Computed values

Formula; Symmetry; Theory; Remark; Heat of formation [eV atom⁻¹]
KMn2As2; I4/mmm; MACE-MPA-0 (machine-learned potential); not the ground state; -0.35
Ag3Cu3Sn2; R-3m; PBEsol; doubtful: it includes the strain energy of another functional's geometry; 0.07
IrAgRuAl9; P4mm; PBEsol; -; -0.25
LuPb2TaO6; P4/mmm; r2SCAN; -; -2.48
VPtSi; P-62m; PBE; not the ground state; -0.62
SnSi3Ge4; Cc; MACE-MPA-0 (machine-learned potential); -; 0.06
LaNiGe; P21/c; PBE; -; -0.70
YTiFe4; F-43m; PET-OMat-S (machine-learned potential); -; -0.12